Computed values

[r2SCAN+rVV10] P-3m1 MgCl2(0001) on R-3m B6P(10-11), fit 3: ideal work of separation = 0.190 J/m^2, shortest interatomic distance across the interface = 3.47 Å, potential step due to the interface dipole = -0.160 eV